Calculated properties

| Crystal | Case | Functional | Remark | Result |
|---|---|---|---|---|
| (0001)-oriented β-Si3N4 with surface concentrations of 6.0 × 10¹⁴ NH2/cm² and 6.0 × 10¹⁴ NH/cm² | Si atom (in Cl2H2NSi; bonded to N and 2 Cl, and to N of the surface) of the adsorbed product of the step N-SiCl3* + NH3 → N-SiCl2(NH2)* + HCl (earlier: SiCl4 binds at N-H and loses Cl as HCl), at a coverage of 0.67/nm² | r²SCAN ΔSCF on r²SCAN+rVV10 geometries | not checked against measurements; the product may have lower forms | silicon 2p3/2 core-electron binding energy shift (ΔCEBE) from Si bonded to 4 Cl in gaseous SiCl4 -3.76 eV; initial-state component of the Si 2p3/2 binding energy shift with respect to Si coordinated by 4 Cl atoms in gaseous SiCl4 -2.88 eV; screening contribution to the Si 2p3/2 binding energy shift with respect to Si bound to 4 Cl atoms in gaseous SiCl4 -0.88 eV |
| pristine p(2×2)-reconstructed Si(100) with buckled dimers | Si atom (bonded to O and 3 C) of intact adsorbed SiMe3(OMe), at a coverage of 0.85/nm² | r²SCAN ΔSCF on r²SCAN+rVV10 geometries | not checked against measurements; at best metastable, as a reacted form is lower | core-level Si 2p3/2 binding-energy shift (relative to Si bonded to O and 3 C in gaseous SiMe3(OMe)) 0.77 eV; initial-state part of the Si 2p3/2 shift (relative to Si bonded to O and 3 C in gaseous SiMe3(OMe)) 2.24 eV; final-state (screening) part of the Si 2p3/2 shift (relative to Si bonded to O and 3 C in gaseous SiMe3(OMe)) -1.47 eV |
| OH-terminated α-cristobalite SiO2(101) bearing 4.9 single Si–OH groups per square nanometer | Si atom (in a molecule with no bond to the surface; bonded to 2 N and 2 C) of intact adsorbed SiMe2(NMe2)2, at a coverage of 0.61/nm² | r²SCAN ΔSCF on r²SCAN+rVV10 geometries | not checked against measurements | ΔBE(Si 2p3/2) relative to Si bound to 2 N and 2 C in BDMADMS vapor 0.53 eV; initial-state part of the Si 2p3/2 shift (relative to Si bonded to 2 N and 2 C in gaseous SiMe2(NMe2)2) 1.08 eV; final-state (screening) part of the Si 2p3/2 shift (relative to Si bonded to 2 N and 2 C in gaseous SiMe2(NMe2)2) -0.55 eV |
| (2×2)-O/Ru(0001) (0.25 ML, hcp hollow) | Si atom (bonded to 3 Cl and Si, and to O and Ru of the surface) of intact adsorbed Si2Cl6, at a coverage of 0.99/nm² | RPBE ΔSCF on r²SCAN+rVV10 geometries | not checked against measurements; at best metastable, as a reacted form is lower | Si 2p3/2 binding energy shift with respect to Si bound to 3 Cl and another Si in gaseous Si2Cl6 (adsorbate-free surface's work function added) -2.60 eV |
| pristine (0001) facet of α-phase Al2O3 | Si atom (in C4H12NSi; bonded to 2 C and N, and to O of the surface) of the adsorbed product of the step SiMe2(NMe2)2 → SiMe2(NMe2)* + NMe2*, at a coverage of 0.73/nm² | HSE06 ΔSCF on r²SCAN+rVV10 geometries | not checked against measurements; the product may have lower forms | ΔBE(Si 2p3/2) relative to Si bound to 2 N and 2 C in BDMADMS vapor 0.71 eV |
| bare Mo(110) | Si atom (in SiH2; bonded to 2 H, and to 4 Mo of the surface) of the adsorbed product of the step SiH3* → SiH2* + H* (earlier: SiH4 dissociates at its bond to H), coverage 0.89 per nm² | PBEsol ΔSCF on r²SCAN+rVV10 geometries | not checked against measurements; the product may have lower forms | EB(Si 2p3/2) + Φ(adsorbate-free surface) − EB(Si 2p3/2 of Si bonded to 4 H in gas-phase SiH4) -3.07 eV |
| bare RuAl(110) | Si atom (in Cl2Si; bonded to 2 Cl, and to 2 Ru of the surface) of reacted Si2Cl6 (split into Cl3Si2 (on Ru) and 3 × Cl (on Al and Ru)), coverage 1.00 per nm² | r²SCAN ΔSCF on r²SCAN+rVV10 geometries | not checked against measurements; other products may be lower | Si 2p3/2 binding energy shift with respect to Si bound to 3 Cl and another Si in gaseous Si2Cl6 (adsorbate-free surface's work function added) -3.76 eV; Si 2p3/2 XPS shift, initial-state part (ref. Si bonded to 3 Cl and 1 Si in Si2Cl6 gas, Φ of adsorbate-free surface added) -1.16 eV; final-state effect on the silicon 2p3/2 core-level shift from silicon bonded to 3 Cl and another Si in an isolated Si2Cl6 molecule after vacuum-level alignment with the adsorbate-free surface's work function -2.60 eV |